With DFT (r2SCAN), we obtain for gamma''-NbNi3 (I4/mmm) a ρph(300 K) in the ab plane of 9.442 μΩ·cm, a c-axis ρe-ph at 300 K of 16.59 μΩ·cm, a λe-ph of 0.176 and an electronic MFP λe (T = 300 K) of 12.95 nm.

Calculations on Ti2ZnN (R-3m) with DFT (r2SCAN) yield a ρph(300 K) in the ab plane of 31.49 μΩ·cm, a c-axis ρe-ph at 300 K of 40.45 μΩ·cm, a λe-ph of 0.511 and an electronic MFP λe (T = 300 K) of 4.277 nm.

With DFT (r2SCAN), we obtain for TaSb2 (I4/mmm) (on the lattice of HfSb2) a ρph(300 K) in the ab plane of 43.60 μΩ·cm, a c-axis ρe-ph at 300 K of 39.74 μΩ·cm, a λe-ph of 1.344 and an electronic MFP λe (T = 300 K) of 2.830 nm.

Calculations on Ta₅W (P4/mmm) with DFT (r2SCAN) yield a ρph(300 K) in the ab plane of 12.16 μΩ·cm, a c-axis ρe-ph at 300 K of 22.49 μΩ·cm, a λe-ph of 0.738 and an electronic MFP λe (T = 300 K) of 4.566 nm.

Calculations on Mg₂ZrRh₄In (P4/mmm) with DFT (r2SCAN) yield a ρph(300 K) in the ab plane of 6.859 μΩ·cm, a c-axis ρe-ph at 300 K of 5.887 μΩ·cm, a λe-ph of 0.089 and an electronic MFP λe (T = 300 K) of 39.12 nm.

With DFT (PBEsol), we obtain for MgYCu₂Ga₂ (P3̄m1) (lattice parameters set to MgYIr₂Ga₂ values) a ρph(300 K) in the ab plane of 21.20 μΩ·cm, a c-axis ρe-ph at 300 K of 18.40 μΩ·cm, a λe-ph of 0.527 and an electronic MFP λe (T = 300 K) of 5.995 nm.

Calculations on RhSn₂ (I4/mcm) with DFT (PBEsol) yield a ρph(300 K) in the ab plane of 13.92 μΩ·cm, a c-axis ρe-ph at 300 K of 27.30 μΩ·cm, a λe-ph of 0.392 and an electronic MFP λe (T = 300 K) of 10.15 nm.

With DFT (r2SCAN), we obtain for Ca2Cu3Sb (R-3m) a ρph(300 K) in the ab plane of 53.03 μΩ·cm, a c-axis ρe-ph at 300 K of 19.24 μΩ·cm, a λe-ph of 0.426 and an electronic MFP λe (T = 300 K) of 5.409 nm.

Calculations on NbTi2Mo5 (I4/mmm) with DFT (r2SCAN) yield a ρph(300 K) in the ab plane of 11.64 μΩ·cm, a c-axis ρe-ph at 300 K of 11.26 μΩ·cm, a λe-ph of 0.604 and an electronic MFP λe (T = 300 K) of 5.713 nm.

With DFT (r2SCAN), we obtain for V₂CuCS₂ (P3m1) (remark: doubtful) a ρph(300 K) in the ab plane of 159.7 μΩ·cm, a c-axis ρe-ph at 300 K of 551.8 μΩ·cm, a λe-ph of 1.480 and an electronic MFP λe (T = 300 K) of 0.845 nm.

Calculations on Ta₂Hf₂MoP₅ (P6̄m2) (lattice parameters set to Ta₂Nb₂MoP₅ values) with DFT (r2SCAN) yield a ρph(300 K) in the ab plane of 59.69 μΩ·cm, a c-axis ρe-ph at 300 K of 378.1 μΩ·cm, a λe-ph of 0.593 and an electronic MFP λe (T = 300 K) of 2.687 nm.

Calculations on CdZr₂N (R3̄m) with DFT (r2SCAN) yield a ρph(300 K) in the ab plane of 25.36 μΩ·cm, a c-axis ρe-ph at 300 K of 36.75 μΩ·cm, a λe-ph of 0.413 and an electronic MFP λe (T = 300 K) of 6.309 nm.

With DFT (PBEsol), we obtain for BaSrAuGe (R3m) (lattice parameters set to BaSrCuGe values) a ρph(300 K) in the ab plane of 57.39 μΩ·cm, a c-axis ρe-ph at 300 K of 184.8 μΩ·cm, a λe-ph of 0.491 and an electronic MFP λe (T = 300 K) of 3.574 nm.

Calculations on GaAg₃ (P6̄m2) (lattice parameters set to AuAg₃ values) with DFT (r2SCAN) yield a ρph(300 K) in the ab plane of 7.844 μΩ·cm, a c-axis ρe-ph at 300 K of 6.510 μΩ·cm, a λe-ph of 0.429 and an electronic MFP λe (T = 300 K) of 16.50 nm.

With DFT (r2SCAN), we obtain for YPd₂ZnGa₂ (P3̄m1) a ρph(300 K) in the ab plane of 21.34 μΩ·cm, a c-axis ρe-ph at 300 K of 41.41 μΩ·cm, a λe-ph of 0.639 and an electronic MFP λe (T = 300 K) of 5.233 nm.

Calculations on CaPd₂Sb (R3̄m) (lattice parameters set to SrPd₂Sb values) with DFT (r2SCAN) yield a ρph(300 K) in the ab plane of 24.32 μΩ·cm, a c-axis ρe-ph at 300 K of 268.1 μΩ·cm, a λe-ph of 0.684 and an electronic MFP λe (T = 300 K) of 4.617 nm.

Calculations on CaGaN (P4/nmm) with DFT (PBEsol) yield a ρph(300 K) in the ab plane of 9.536 μΩ·cm, a c-axis ρe-ph at 300 K of 59.36 μΩ·cm, a λe-ph of 0.259 and an electronic MFP λe (T = 300 K) of 18.45 nm.

Calculations on RuAl5 (P-3m1) with DFT (r2SCAN) yield a ρph(300 K) in the ab plane of 5.270 μΩ·cm, a c-axis ρe-ph at 300 K of 5.543 μΩ·cm, a λe-ph of 0.417 and an electronic MFP λe (T = 300 K) of 16.54 nm.

Calculations on Zr₂CO (R3̄m) (pressure: 4 GPa) with DFT (PBEsol) yield a ρph(300 K) in the ab plane of 11.22 μΩ·cm, a c-axis ρe-ph at 300 K of 29.03 μΩ·cm, a λe-ph of 0.448 and an electronic MFP λe (T = 300 K) of 8.203 nm.

With DFT (r2SCAN), we obtain for CaIr2SiP (I4mm) (on the lattice of CaCo2SiP) a ρph(300 K) in the ab plane of 20.45 μΩ·cm, a c-axis ρe-ph at 300 K of 10.17 μΩ·cm, a λe-ph of 0.359 and an electronic MFP λe (T = 300 K) of 11.51 nm.

Calculations on Sc₃Pd₂Au (P4/mmm) with DFT (r2SCAN) (remark: doubtful) yield a ρph(300 K) in the ab plane of 17.69 μΩ·cm, a c-axis ρe-ph at 300 K of 25.34 μΩ·cm, a λe-ph of 0.564 and an electronic MFP λe (T = 300 K) of 4.710 nm.

Calculations on Ta₂Mo₃Ni (R3̄m) with DFT (r2SCAN) (remark: doubtful) yield a ρph(300 K) in the ab plane of 72.69 μΩ·cm, a c-axis ρe-ph at 300 K of 94.80 μΩ·cm, a λe-ph of 1.058 and an electronic MFP λe (T = 300 K) of 1.369 nm.

With DFT (PBEsol), we obtain for YCuSi (P-62m) (remark: doubtful) a ρph(300 K) in the ab plane of 69.21 μΩ·cm, a c-axis ρe-ph at 300 K of 28.27 μΩ·cm, a λe-ph of 0.155 and an electronic MFP λe (T = 300 K) of 12.21 nm.

Calculations on YCo₂B₂ (I4/mmm) with DFT (r2SCAN) yield a ρph(300 K) in the ab plane of 14.82 μΩ·cm, a c-axis ρe-ph at 300 K of 9.576 μΩ·cm, a λe-ph of 0.230 and an electronic MFP λe (T = 300 K) of 12.27 nm.

With DFT (r2SCAN), we obtain for SrPtAl₂Si (I4mm) a ρph(300 K) in the ab plane of 14.66 μΩ·cm, a c-axis ρe-ph at 300 K of 23.19 μΩ·cm, a λe-ph of 0.355 and an electronic MFP λe (T = 300 K) of 9.893 nm.

With DFT (r2SCAN), we obtain for MgZr₂Ga (P4/mmm) a ρph(300 K) in the ab plane of 27.29 μΩ·cm, a c-axis ρe-ph at 300 K of 73.59 μΩ·cm, a λe-ph of 0.553 and an electronic MFP λe (T = 300 K) of 3.775 nm.

Calculations on WNbC (P-3m1) with DFT (r2SCAN) yield a ρph(300 K) in the ab plane of 17.04 μΩ·cm, a c-axis ρe-ph at 300 K of 15.51 μΩ·cm, a λe-ph of 0.441 and an electronic MFP λe (T = 300 K) of 7.131 nm.

Calculations on Hf₂Nb₂Cu (I4/mmm) with DFT (PBEsol) yield a ρph(300 K) in the ab plane of 23.94 μΩ·cm, a c-axis ρe-ph at 300 K of 62.21 μΩ·cm, a λe-ph of 0.625 and an electronic MFP λe (T = 300 K) of 3.292 nm.

Calculations on V₂Co (I4/mcm) with DFT (r2SCAN) (remark: doubtful) yield a ρph(300 K) in the ab plane of 78.06 μΩ·cm, a c-axis ρe-ph at 300 K of 91.03 μΩ·cm, a λe-ph of 0.763 and an electronic MFP λe (T = 300 K) of 1.426 nm.

Calculations on Sr₂Ir₃Cu (R3̄m) with DFT (r2SCAN) (remark: doubtful) yield a ρph(300 K) in the ab plane of 107.6 μΩ·cm, a c-axis ρe-ph at 300 K of 456.9 μΩ·cm, a λe-ph of 1.494 and an electronic MFP λe (T = 300 K) of 1.404 nm.

With DFT (r2SCAN), we obtain for CaLa₂Mg (P4/mmm) a ρph(300 K) in the ab plane of 68.90 μΩ·cm, a c-axis ρe-ph at 300 K of 77.11 μΩ·cm, a λe-ph of 0.326 and an electronic MFP λe (T = 300 K) of 4.361 nm.

Calculations on La₂CuAl₇ (P4mm) with DFT (r2SCAN) yield a ρph(300 K) in the ab plane of 30.94 μΩ·cm, a c-axis ρe-ph at 300 K of 45.24 μΩ·cm, a λe-ph of 0.247 and an electronic MFP λe (T = 300 K) of 10.43 nm.